First-principles data

The neutral point defect V(Zr) in ordered Hf0.5Zr0.5As0.5P0.5 [R3m] (28-site supercell) was studied in GGA-PBEsol, where its density of electronic states g(E) within roughly 0.4 eV on either side of the Fermi level equals 0.339 states/eV per atom.
The neutral point defect v(V) (6-fold site) in V5GaGe2 [C2/c] (32-site supercell) was studied in r²SCAN+SOC, where its density of electronic states g(E) within roughly 0.4 eV on either side of the Fermi level equals 0.794 states/eV per atom.
A neutral Ti vacancy (7-fold site) in Ti2Ni2Sn [P42/mnm] (40-atom cell) was studied in r²SCAN+SOC, where its density of electronic states g(E) within roughly 0.4 eV on either side of the Fermi level equals 0.606 states/eV per atom.
Within r2SCAN meta-GGA, the point defect Se(As) in Ag3AsO4 (silver arsenate) [P-43n] (substituted fraction x = 1/4) is found to have a density of electronic states g(E) within roughly 0.4 eV on either side of the Fermi level of 0.049 states/eV per atom.
NbMoSi [Pnma] was studied in GGA-PBEsol, where its density of electronic states g(E) within roughly 0.4 eV on either side of the Fermi level equals 0.679 states/eV per atom.
La substituting for Ba (next to 12 Ba) in Ba3Sr [P-6m2] (1 in 27) was studied in r2SCAN meta-GGA, where its density of electronic states g(E) within roughly 0.4 eV on either side of the Fermi level equals 1.693 states/eV per atom.
Within GGA-PBEsol, the point defect S(N) (site 3 of 7) in V2W6CN7 [P3m1] (4.76% S substitution) is found to have a density of electronic states g(E) within roughly 0.4 eV on either side of the Fermi level of 0.419 states/eV per atom.
Within r²SCAN+SOC, a neutral O vacancy (site 5 of 8) in TiHf2NbO8 [Pmm2] (24-atom cell) is found to have a density of electronic states g(E) within roughly 0.4 eV on either side of the Fermi level of 0.205 states/eV per atom.
The point defect B(C) (site 6 of 7) in Hf2Ta3Nb2C7 [I4mm] (14.3% B substitution) was studied in r²SCAN-L, where its density of electronic states g(E) within roughly 0.4 eV on either side of the Fermi level equals 0.309 states/eV per atom.
Within r²SCAN-L, CaRhAl11 [P-1] is found to have a density of electronic states g(E) within roughly 0.4 eV on either side of the Fermi level of 0.369 states/eV per atom.
Within GGA-PBEsol, the neutral point defect V(Au) (8-fold site) in LaAu5Ga2Sn [P4/mmm] (36-site supercell) is found to have a density of electronic states g(E) within roughly 0.4 eV on either side of the Fermi level of 0.410 states/eV per atom.
A neutral Co-on-Pd antisite in TiCoPdGa [I-4m2] (32-atom cell) was studied in r2SCAN meta-GGA (remark: doubtful: the average over energy may be far from the value at the Fermi level itself, and can even change the other way), where its density of electronic states g(E) within roughly 0.4 eV on either side of the Fermi level equals 0.449 states/eV per atom.